1. low-density a-InGaZnO4 model with ρ = 5.53 g·cm⁻³, O atom (bonded to 3 In; to 4 In without the defect; 3.29 Å from the defect) at an O vacancy holding two H (charge 0; as two H on metals; the missing O was bonded to 2 In and 2 Zn; nearest metals In at 2.0 Å, Zn at 2.2 Å, In at 2.3 Å, Zn at 2.5 Å and Zn at 3.5 Å): LAK on r2SCAN geometries (remark: such values missed their lab check; a learned potential made the glass) quadrupole coupling C_Q of ¹⁷O 3.97 MHz